titanium diboride in No. 191, (10-11) cleavage, AlB2-type structure, cut between atomic planes 1.36 Å apart, with B outermost on both sides by DFT (r2SCAN) -> areal density of broken bonds 55.7 per nm², constrained (uniaxial-strain) modulus M normal to the plane 623 GPa
zirconium nitride in No. 225, (111) cleavage, cut between atomic planes 1.32 Å apart, with N outermost on one side and Zr on the other by DFT (r2SCAN) -> areal density of broken bonds 32.9 per nm², constrained (uniaxial-strain) modulus M normal to the plane 431 GPa